Computed values

Compound & Space group & System & Method & Remark & Result \\
\hline
CsSnGaF6 & P1 & -1.2% uniaxial strain along [001] & hybrid DFT (HSE06) & doubtful: this method may have relaxed the cell to another structure than the given one & calculated band gap 5.6 eV \\
PtNi$_3$ & R$\bar{3}$m, No. 166 & - & SOGGA11 & - & volume 13 Å³ per atom \\